Tl4GeTe3 [Cc] was studied in r2SCAN+rVV10, where its enthalpy of formation equals -0.26 eV atom⁻¹.
LiLuO2 [Pbca] was studied in HSE, where its enthalpy of formation equals -3.00 eV atom⁻¹.
ScCrB3 [Cmcm] was studied in r²SCAN, where its enthalpy of formation equals -0.64 eV atom⁻¹.
Within GGA-PBE, Er2Ir5B4 [Fmmm] is found to have an enthalpy of formation of -0.73 eV atom⁻¹.
Within r2SCAN+rVV10, Zr3O4TeS [I4mm] is found to have an enthalpy of formation of -2.96 eV atom⁻¹.
SrPdSi3 [I4mm] was studied in r2SCANh, where its enthalpy of formation equals -0.54 eV atom⁻¹.
CsMn2P2 [I4/mmm] was studied in r2SCAN+rVV10, where its enthalpy of formation equals -0.68 eV atom⁻¹.
Within HSE, Li3Lu3W2O12 [Ia-3d] is found to have an enthalpy of formation of -2.78 eV atom⁻¹.